First-principles data

[PBEsol ΔSCF on HSE06 geometries] Al2O3 on cation-terminated In0.5Ga0.5As(001), As atom (bonded to 1 Si at 2.52 Å, 1 Ga at 2.59 Å and 2 In at 2.63 to 2.67 Å; bonded to the added Si; 1.9 Å into the In0.5Ga0.5As from the interface) at a Ga dangling bond (backed by two As and one O) with Si in place of the Ga (charge +1; spin moment 1 μB; 0.5 Å into the In0.5Ga0.5As from the interface) in a stack (remark: atoms' shifts narrowly missed their lab check; one small model of the interface; the alloy is an ordered stand-in; the defect has rebonded away from its first site): initial-state part of the As 3d shift (relative to the same atom without the defect) = 0.52 eV, final-state (screening) part of the As 3d shift (relative to the same atom without the defect) = -0.16 eV